First-principles data

Compound  System  Method  Remark  Result
hydroxylated α-cristobalite SiO2(101) (single silanols, 4.9 OH/nm²)  C atom (in C7H11HfN; bonded to 3 H and N; one of 2 alike) of the adsorbed product of the step O-Hf(C5H5)(NMe2)2* + H → O-Hf(C5H5)(NMe2)* + HNMe2 (earlier: HfCp(NMe2)3 binds at O-H and loses NMe2 as HNMe2), at a coverage of 0.61/nm²  HSE06 ΔSCF on r2SCAN+rVV10 geometries  not checked against measurements; the product may have lower forms  core-level C 1s binding-energy shift (relative to C bonded to 3 H and N in gaseous HfCp(NMe2)3) -0.32 eV
bare Co(0001)  C atom (in C2H5; bonded to 2 H and C, and to 3 Co of the surface) of reacted EtI (split into C2H5 (on Co) and I (on Co)), coverage 1.19 per nm²  RPBE ΔSCF on r2SCAN+rVV10 geometries  not checked against measurements; other products may be lower  core-level C 1s binding-energy shift (relative to C bonded to 2 H, C and I in gaseous EtI, after adding the adsorbate-free surface's work function) -2.49 eV
clean TiN(100) surface  C atom (bonded to H and 2 N; C-N 1.32 to 1.34 Å) of intact adsorbed 1,2,4-triazole, at a coverage of 0.86/nm²  PBEsol ΔSCF on r2SCAN+rVV10 geometries  not checked against measurements; a charge-transfer final state, so the main line may lie higher  core-level C 1s binding-energy shift (relative to C bonded to H and 2 N in gaseous triazole, 1.32 and 1.34 Å from its heavy neighbours, after adding the adsorbate-free surface's work function) -3.16 eV
clean CoSi2(111) with the surface stacking sequence Si/Co/Si  C atom (bonded to O and 2 C, and to Co of the surface) of intact adsorbed acetylacetone (enol), at a coverage of 0.91/nm²  PBEsol ΔSCF on r2SCAN+rVV10 geometries  not checked against measurements  core-level C 1s binding-energy shift (relative to C bonded to O and 2 C in gaseous Hacac, 1.25, 1.43 and 1.50 Å from its heavy neighbours, after adding the adsorbate-free surface's work function) -2.11 eV
amorphous Al2O3 with 7.2 OH groups/nm²  C atom (bonded to 3 H and C; one of 3 alike) of intact adsorbed GaEt3, at a coverage of 0.90/nm²  PBEsol ΔSCF on r2SCAN+rVV10 geometries  not checked against measurements; one small patch, and a learned potential made the glass; the surface is metastable, as it has a lower form  core-level C 1s binding-energy shift (relative to C bonded to 3 H and C in gaseous GaEt3) -1.12 eV
(2×1)-reconstructed Si(100) surface with each dimer atom capped by one H  C atom (in C2H2; bonded to H and C, and to Si of the surface; one of 2 alike) of reacted C2H2 (inserted into a surface Si-Si bond), at a coverage of 0.85/nm²  HSE06 ΔSCF on r2SCAN+rVV10 geometries  not checked against measurements; other products may be lower; less sure, as electrons probably drifted into a level that the hole pulls down  core-level C 1s binding-energy shift (relative to C bonded to H and C in gaseous C2H2) -2.86 eV
4H-carborundum  O at an interstitial site next to F at an interstitial site (O_i–F_i), 4H polytype, charge +1, on the C site with 4 Si at 1.88 to 1.90 Å, atom: C with 1 O at 1.40 Å, 1 F at 1.46 Å and 2 Si at 1.87 Å, 1.4 Å from the defect  PBEsol ΔSCF on r2SCAN geometries  such values missed their lab check  core-level C 1s binding-energy shift (relative to the same site in the perfect crystal) 4.59 eV; core-level C 1s binding-energy shift (relative to the mean over C's sites in the perfect crystal) 4.56 eV
β-Si3N4(0001) with 6.0 NH2 and 6.0 NH per nm²  C atom (in C3H12HfN3; bonded to 3 H and N) of the adsorbed product of the step N-Hf(NH2)(NEtMe)2* + NH3 → N-Hf(NH2)2(NEtMe)* + HNEtMe (earlier: Hf(NEtMe)4 binds at N-H and loses NEtMe as HNEtMe, then NH3 replaces the grafted group's NEtMe with NH2, releasing HNEtMe), coverage 0.67 per nm²  r2SCAN ΔSCF on r2SCAN+rVV10 geometries  not checked against measurements; the product may have lower forms  core-level C 1s binding-energy shift (relative to C bonded to 3 H and N in gaseous Hf(NEtMe)4) -1.27 eV; initial-state part of the C 1s shift (relative to C bonded to 3 H and N in gaseous Hf(NEtMe)4) -0.57 eV; final-state (screening) part of the C 1s shift (relative to C bonded to 3 H and N in gaseous Hf(NEtMe)4) -0.70 eV
hydroxylated (001) surface of monoclinic HfO2 with 7.6 bridging OH groups per nm²  C atom (in C8H25HfN4; bonded to 3 H and N; C-N 1.47 Å; one of 2 alike) of reacted Hf(NMe2)4 (turned into C8H25HfN4 (with H from the slab, on Hf and O)), at a coverage of 0.95/nm²  HSE06 ΔSCF on r2SCAN+rVV10 geometries  not checked against measurements; other products may be lower  core-level C 1s binding-energy shift (relative to C bonded to 3 H and N in gaseous Hf(NMe2)4) -0.94 eV
AlN(10-10) fully covered with Al-NH2 and N-H groups (one NH2 per top Al, one H per top N)  C atom (in C3H9AlNO; bonded to H, O and 2 C) of the adsorbed product of the step N-AlMe(OiPr)* + NH3 → N-Al(NH2)(OiPr)* + CH4 (earlier: AlMe2(OiPr) monomer binds at N-H and loses Me as CH4), at a coverage of 1.08/nm²  PBEsol ΔSCF on r2SCAN+rVV10 geometries  not checked against measurements; the product may have lower forms  core-level C 1s binding-energy shift (relative to C bonded to H, O and 2 C in gaseous AlMe2(OiPr)) -1.03 eV
SiO2 on the polar faces of 4H-SiC (model 4)  C atom (bonded to 1 C at 1.53 Å and 3 Si at 1.98 to 1.99 Å; 1.6 Å from the defect's centre; 3.2 Å into the 4H-SiC from the interface at the C face (000-1) of 4H-SiC) at a Si vacancy (charge +2; 3.9 Å into the 4H-SiC from the interface at the C face (000-1) of 4H-SiC) in a stack  HSE06 ΔSCF  atoms' shifts narrowly missed their lab check; one small model of the interface; atoms move off their sites  core-level C 1s binding-energy shift (relative to the mean line inside the 4H-SiC without the defect) 2.04 eV
clean Ru(0001) surface  C atom (bonded to 3 H and C, and to Ru of the surface) of intact adsorbed acetylacetone (enol), at a coverage of 0.99/nm²  PBEsol ΔSCF on r2SCAN+rVV10 geometries  not checked against measurements  core-level C 1s binding-energy shift (relative to C bonded to 3 H and C in gaseous Hacac, 1.50 Å from its heavy neighbour, after adding the adsorbate-free surface's work function) -0.74 eV
clean W(110) surface  C atom (bonded to 3 H and N; one of 3 alike) of intact adsorbed NMe3, at a coverage of 0.88/nm²  PBEsol ΔSCF on r2SCAN+rVV10 geometries  not checked against measurements  core-level C 1s binding-energy shift (relative to C bonded to 3 H and N in gaseous NMe3, after adding the adsorbate-free surface's work function) -0.76 eV
clean Ir(111) surface  C atom (in CHO; bonded to H and O, and to Ir of the surface) of reacted HCHO (split into CHO (on Ir) and H (on Ir)), at a coverage of 0.98/nm²  PBEsol ΔSCF on r2SCAN+rVV10 geometries  not checked against measurements; other products may be lower  core-level C 1s binding-energy shift (relative to C bonded to 2 H and O in gaseous HCHO, after adding the adsorbate-free surface's work function) -3.69 eV
bare Mo(110)  C atom (in C12H11Mo; bonded to H and 2 C, and to 2 Mo of the surface) of reacted Mo(C6H6)2 (split into C12H11Mo (on Mo) and H (on Mo)), coverage 0.89 per nm²  RPBE ΔSCF on r2SCAN+rVV10 geometries  not checked against measurements; other products may be lower  core-level C 1s binding-energy shift (relative to C bonded to H, 2 C and Mo in gaseous Mo(C6H6)2, after adding the adsorbate-free surface's work function) -0.98 eV
alpha-germanium  O at an interstitial site next to substitutional C (O_i–C_Ge), at the measured lattice, charge 0, atom: C with 4 Ge at 2.05 to 2.11 Å, part of the defect  PBEsol ΔSCF on r2SCAN geometries  such values missed their lab check; one k-point can split like atoms by about 0.3 eV; less sure, as charge may have moved towards the hole  core-level C 1s binding-energy shift (relative to C on Ge's site at charge 0) -0.20 eV
bare amorphous InGaZnO4 substrate  C atom (in C2H5; bonded to 2 H and C, and to Ga of the surface) of reacted AlEt3 (split into C4H10Al (on O) and C2H5 (on Ga)), at a coverage of 0.86/nm²  r2SCAN ΔSCF on r2SCAN+rVV10 geometries  not checked against measurements; one small patch, and a learned potential made the glass; other products may be lower  core-level C 1s binding-energy shift (relative to C bonded to 2 H, C and Al in gaseous AlEt3) 0.37 eV; initial-state part of the C 1s shift (relative to C bonded to 2 H, C and Al in gaseous AlEt3) 1.56 eV; final-state (screening) part of the C 1s shift (relative to C bonded to 2 H, C and Al in gaseous AlEt3) -1.19 eV
bare RuAl(110)  C atom (in C5CrO5; bonded to O and Cr, and to 2 Ru of the surface) of reacted Cr(CO)6 (split into C5CrO5 (on Al and Ru) and CO (on Al and Ru)), coverage 1.00 per nm²  r2SCAN ΔSCF on r2SCAN+rVV10 geometries  not checked against measurements; other products may be lower  core-level C 1s binding-energy shift (relative to C bonded to O and Cr in gaseous Cr(CO)6, after adding the adsorbate-free surface's work function) -3.62 eV; initial-state part of the C 1s shift (relative to C bonded to O and Cr in gaseous Cr(CO)6, after adding the adsorbate-free surface's work function) -0.46 eV; final-state (screening) part of the C 1s shift (relative to C bonded to O and Cr in gaseous Cr(CO)6, after adding the adsorbate-free surface's work function) -3.16 eV